Relaxed structures from a DFT study of Au at the coincidence interface of Ru(0001) with O-terminated α-quartz SiO2(0001)

They can include metastable forms and reference structures, such as a clean host or a free molecule. Learned potentials proposed many of the starting structures, and made any amorphous part.

A slab (AuO48Ru91Si20), relaxed in r2SCAN with the first 25 atoms held:
160
Lattice="9.4652 2.342 0 -6.7608 7.0261 0 0 0 37.14" pbc="T T F"
Si 2.09 1.326 15.209
Si 6.592 3.058 15.228
Si 3.557 6.033 15.206
Si -1.089 5.077 15.303
O 6.552 4.449 16.041
O 3.452 4.636 15.992
O 1.813 2.608 16.143
O -4.709 7.048 16.205
O 6.249 1.89 16.342
O -1.665 6.231 16.326
O 3.222 7.204 16.305
O -0.812 3.856 16.372
Ru -3.401 7.061 17.901
Ru -0.624 2.4 18.028
Ru 2.076 2.408 18.04
Ru 4.856 2.367 17.996
Ru -1.95 4.682 17.99
Ru 0.694 4.678 18.018
Ru 3.458 4.68 17.973
Ru 6.185 4.686 17.969
Ru 2.101 7.044 17.993
Ru -5.979 7.071 17.987
Ru -0.599 7.055 17.959
Ru 4.692 7.06 17.988
Ru 7.449 2.318 18.052
O -1.027 1.629 6.493
O 3.566 2.668 6.601
O -4.173 4.885 6.569
O 0.58 6.057 6.555
O -0.002 7.23 7.495
O -1.49 2.721 7.586
O 3.1 3.803 7.645
O -4.783 6.004 7.559
Si -0.611 1.429 8.044
Si 4.044 2.577 8.145
Si -3.843 4.814 8.149
Si 0.901 6.044 8.14
O 0.888 1.579 8.554
O 5.557 2.834 8.573
O -2.418 5.199 8.748
O 2.344 6.383 8.729
O 8.149 2.682 8.994
O 4.934 6.061 9.121
O 3.421 1.506 9.178
O 0.187 5.008 9.152
Si 6.694 2.539 9.672
Si 1.92 1.338 9.764
Si -1.273 4.868 9.829
Si 3.469 5.969 9.803
O -0.183 8.071 10.273
O -1.436 3.366 10.399
O 3.211 4.478 10.376
O -4.975 6.908 10.441
O 1.648 2.445 10.915
O 6.555 3.591 10.897
O -1.412 5.907 11.067
O 3.398 6.967 11.069
Si 2.361 3.743 11.549
Si -2.2 2.536 11.561
Si -0.808 7.319 11.562
Si -5.543 6.021 11.674
O 1.246 4.709 12.205
O -1.981 8.204 12.213
O 6.137 5.782 12.27
O 2.642 9.063 12.37
O -1.114 2.091 12.665
O 3.358 3.32 12.732
O -4.344 5.785 12.747
O 0.354 7.098 12.668
Si 1.145 5.861 13.339
Si -0.417 0.859 13.432
Si 4.316 2.204 13.368
Si -3.562 4.538 13.433
O 2.6 6.241 13.905
O 0.984 1.334 14.049
O 5.572 2.991 13.991
O -2.129 4.923 14.083
O 3.552 1.375 14.518
O 8.068 2.717 14.623
O 5.039 6.295 14.645
O 0.337 5.392 14.655
Ru -0.611 0.801 20.036
Ru 2.095 0.8 20.029
Ru -1.986 3.145 20.041
Ru 3.448 3.148 20.046
Ru -3.328 5.505 20.005
Ru -0.628 5.506 20.025
Ru 2.084 5.487 20.018
Ru 4.794 5.492 20.02
Ru -1.967 7.826 20.02
Ru 3.419 7.838 20.049
Ru 0.734 3.143 20.063
Ru 6.14 3.169 20.056
Ru 0.732 7.831 20.068
Ru -0.624 2.371 22.185
Ru 2.091 2.371 22.173
Ru 4.784 2.37 22.171
Ru 7.498 2.381 22.187
Ru -1.985 4.717 22.16
Ru 0.738 4.718 22.168
Ru 3.438 4.716 22.177
Ru 6.129 4.725 22.177
Ru 2.083 7.048 22.173
Ru -6.029 7.063 22.179
Ru -3.32 7.057 22.165
Ru -0.624 7.057 22.17
Ru 4.79 7.055 22.167
Ru -0.62 0.812 24.318
Ru 2.086 0.81 24.32
Ru -1.972 3.156 24.319
Ru 0.73 3.156 24.321
Ru 3.436 3.157 24.317
Ru 6.14 3.153 24.323
Ru -3.326 5.498 24.314
Ru -0.621 5.496 24.314
Ru 2.082 5.496 24.321
Ru 4.785 5.498 24.318
Ru -1.972 7.836 24.32
Ru 0.731 7.836 24.32
Ru 3.436 7.835 24.322
Ru 2.086 2.375 26.45
Ru 6.14 4.717 26.448
Ru -3.325 7.056 26.449
Ru 4.787 7.058 26.45
Ru -0.622 2.375 26.453
Ru 4.79 2.374 26.451
Ru 7.493 2.372 26.46
Ru -1.972 4.718 26.454
Ru 0.73 4.714 26.458
Ru 3.435 4.716 26.46
Ru -6.029 7.061 26.451
Ru -0.622 7.058 26.458
Ru 2.086 7.059 26.458
Ru -0.622 0.814 28.593
Ru 2.084 0.813 28.597
Ru 0.734 3.143 28.588
Ru -1.974 3.157 28.59
Ru 3.438 3.155 28.594
Ru 6.142 3.157 28.591
Ru -3.325 5.495 28.595
Ru -0.622 5.495 28.588
Ru 2.086 5.497 28.586
Ru 4.788 5.495 28.59
Ru -1.983 7.842 28.589
Ru 0.731 7.841 28.587
Ru 3.446 7.846 28.589
Ru -0.625 2.373 30.635
Ru 2.086 2.373 30.638
Ru 4.788 2.381 30.636
Ru 7.493 2.379 30.639
Ru -1.974 4.717 30.639
Ru 0.733 4.698 30.643
Ru 3.439 4.716 30.64
Ru 6.14 4.716 30.638
Ru -6.027 7.064 30.638
Ru -3.329 7.059 30.637
Ru -0.636 7.067 30.642
Ru 2.099 7.07 30.643
Ru 4.791 7.057 30.637
Au 0.731 6.277 32.836

A slab (AuO48Ru91Si20), relaxed in r2SCAN with the first 25 atoms held:
160
Lattice="9.4652 2.342 0 -6.7608 7.0261 0 0 0 37.14" pbc="T T F"
Si 2.09 1.326 15.209
Si 6.592 3.058 15.228
Si 3.557 6.033 15.206
Si -1.089 5.077 15.303
O 6.552 4.449 16.041
O 3.452 4.636 15.992
O 1.813 2.608 16.143
O -4.709 7.048 16.205
O 6.249 1.89 16.342
O -1.665 6.231 16.326
O 3.222 7.204 16.305
O -0.812 3.856 16.372
Ru -3.401 7.061 17.901
Ru -0.624 2.4 18.028
Ru 2.076 2.408 18.04
Ru 4.856 2.367 17.996
Ru -1.95 4.682 17.99
Ru 0.694 4.678 18.018
Ru 3.458 4.68 17.973
Ru 6.185 4.686 17.969
Ru 2.101 7.044 17.993
Ru -5.979 7.071 17.987
Ru -0.599 7.055 17.959
Ru 4.692 7.06 17.988
Ru 7.449 2.318 18.052
O -1.026 1.627 6.494
O 3.566 2.667 6.602
O -4.174 4.886 6.569
O 0.579 6.058 6.556
O -0.004 7.231 7.496
O -1.489 2.72 7.586
O 3.101 3.803 7.645
O -4.783 6.005 7.56
Si -0.611 1.428 8.044
Si 4.045 2.576 8.146
Si -3.844 4.815 8.15
Si 0.9 6.044 8.141
O 0.889 1.578 8.555
O 5.558 2.834 8.573
O -2.419 5.199 8.749
O 2.343 6.384 8.73
O 8.15 2.681 8.995
O 4.933 6.062 9.121
O 3.422 1.506 9.179
O 0.186 5.008 9.152
Si 6.694 2.538 9.673
Si 1.921 1.338 9.765
Si -1.274 4.868 9.829
Si 3.468 5.97 9.804
O -0.183 8.07 10.273
O -1.436 3.366 10.4
O 3.211 4.478 10.376
O -4.975 6.907 10.442
O 1.648 2.445 10.915
O 6.555 3.59 10.898
O -1.412 5.906 11.068
O 3.397 6.967 11.07
Si 2.36 3.743 11.549
Si -2.2 2.536 11.561
Si -0.808 7.319 11.563
Si -5.544 6.021 11.675
O 1.245 4.708 12.206
O -1.981 8.204 12.214
O 6.137 5.782 12.27
O 2.642 9.063 12.37
O -1.114 2.091 12.665
O 3.358 3.32 12.732
O -4.344 5.785 12.747
O 0.354 7.097 12.669
Si 1.145 5.861 13.34
Si -0.417 0.859 13.432
Si 4.316 2.204 13.368
Si -3.562 4.538 13.433
O 2.6 6.241 13.905
O 0.984 1.334 14.049
O 5.572 2.99 13.991
O -2.129 4.923 14.083
O 3.552 1.375 14.518
O 8.068 2.717 14.623
O 5.039 6.295 14.645
O 0.337 5.393 14.656
Ru -0.61 0.801 20.036
Ru 2.095 0.801 20.029
Ru -1.985 3.145 20.041
Ru 3.448 3.147 20.046
Ru -3.328 5.505 20.004
Ru -0.628 5.506 20.026
Ru 2.084 5.487 20.018
Ru 4.794 5.492 20.019
Ru -1.967 7.826 20.02
Ru 3.419 7.838 20.049
Ru 0.734 3.143 20.063
Ru 6.14 3.169 20.056
Ru 0.733 7.831 20.069
Ru -0.624 2.371 22.185
Ru 2.091 2.371 22.174
Ru 4.784 2.37 22.17
Ru 7.498 2.381 22.186
Ru -1.985 4.718 22.158
Ru 0.739 4.718 22.169
Ru 3.437 4.715 22.175
Ru 6.13 4.725 22.176
Ru 2.083 7.047 22.173
Ru -6.029 7.063 22.18
Ru -3.32 7.057 22.166
Ru -0.624 7.057 22.17
Ru 4.79 7.055 22.167
Ru -0.619 0.812 24.318
Ru 2.086 0.809 24.322
Ru -1.973 3.154 24.319
Ru 0.731 3.155 24.321
Ru 3.437 3.157 24.317
Ru 6.139 3.155 24.323
Ru -3.328 5.497 24.315
Ru -0.624 5.494 24.311
Ru 2.085 5.494 24.319
Ru 4.786 5.499 24.318
Ru -1.973 7.837 24.318
Ru 0.731 7.838 24.317
Ru 3.437 7.835 24.321
Ru -1.974 4.717 26.448
Ru -0.62 7.057 26.448
Ru 2.085 7.057 26.449
Ru -0.623 2.375 26.455
Ru 2.085 2.376 26.452
Ru 4.789 2.375 26.451
Ru 7.491 2.372 26.456
Ru 0.73 4.718 26.451
Ru 3.434 4.715 26.463
Ru 6.141 4.716 26.457
Ru -6.028 7.056 26.454
Ru -3.322 7.057 26.453
Ru 4.787 7.06 26.459
Ru -0.619 0.812 28.587
Ru 2.084 0.815 28.588
Ru 3.434 3.149 28.588
Ru -1.967 3.156 28.588
Ru 0.731 3.154 28.588
Ru 6.144 3.151 28.59
Ru -3.322 5.503 28.59
Ru -0.624 5.496 28.597
Ru 2.076 5.497 28.588
Ru 4.788 5.497 28.584
Ru -1.97 7.841 28.598
Ru 0.734 7.837 28.598
Ru 3.433 7.844 28.59
Ru -0.62 2.375 30.634
Ru 2.082 2.377 30.635
Ru 4.79 2.36 30.638
Ru 7.494 2.377 30.637
Ru -1.96 4.727 30.638
Ru 0.732 4.712 30.636
Ru 3.417 4.706 30.641
Ru 6.158 4.708 30.64
Ru -6.029 7.062 30.635
Ru -3.327 7.059 30.635
Ru -0.622 7.06 30.641
Ru 2.072 7.066 30.638
Ru 4.787 7.08 30.642
Au 4.78 5.495 32.816
